{"compound": "In2Ga3AlNP5", "space_group": "Cm", "method": "DFT (PBEsol)", "polycrystalline longitudinal sound velocity [km s⁻¹]": 5.731, "transverse wave speed c_T in a polycrystalline solid [km s⁻¹]": 3.187, "Debye temperature (elastic) [K]": 388.7}